First-principles data

kesterite CZGSe by r²SCAN -> electrons per atom (filled shells, Ge 4p) 2.2, electrons per atom (filled shells, Se 4p) 4.7, band centre from the valence band top (filled shells, Se 4p) -3.83 eV
CrAl5 (space group No. 167) by r²SCAN -> interband ε2 (3 eV) 31, interband ε2 (5 eV) 8.3
KPbVCl6 (space group No. 149) by r2SCAN+U+rVV10 -> hole mass (in the ab plane) 2.0 m_e, hole mass (along c) 4.7 m_e
Sb2F13 (space group No. 2) by r2SCAN+rVV10 -> magnetic moment 0.1 μB per atom